First-principles data

| Crystal | Symmetry | Method | Mean density of states in a window of roughly ±0.4 eV centred on E_F [states/eV per atom] |
|---|---|---|---|
| MnNiS2 | P-4m2 | r2SCAN | 0.601 |
| TiZnMg2 | P4/mmm | PBEsol | 0.833 |
| Nb5RuGe2 | No. 115 | vdW-DF-cx | 0.547 |
| CuAsSe | Pnma | LAK | 0.111 |